First-principles data

* Mn4Al3 [C2/m]: r²SCAN shear modulus 56 GPa, Young's modulus 135 GPa
* Zn19Hf11Zr8TaN40 [Cm]: r²SCAN shear modulus 87 GPa, Young's modulus 226 GPa
* Zr2TaSi [P42/n]: r²SCAN shear modulus 69 GPa, Young's modulus 177 GPa
* Pt7Ag9Ga2 [P3m1]: r²SCAN shear modulus 44 GPa, Young's modulus 119 GPa
* Mg2Pd5Si [Pbam]: r²SCAN shear modulus 59 GPa, Young's modulus 156 GPa
* YIrCuIn [F-43m]: r²SCAN shear modulus 35 GPa, Young's modulus 97 GPa
* SrIr2BeB [P4/mmm]: r²SCAN shear modulus 61 GPa, Young's modulus 150 GPa
* carbon dioxide [Pa-3]: r2SCAN+rVV10 shear modulus 6 GPa, Young's modulus 16 GPa [experimental value: Young's modulus 13.12 GPa (solid, 80 K)]